Simulation summary

crystal; method; remark; average Born effective charge of Sb [e]; average Born effective charge of Se [e]
non-crystalline Sb0.18Se0.82; r2SCAN+rVV10; a learned potential made the glass; 2.83; -0.62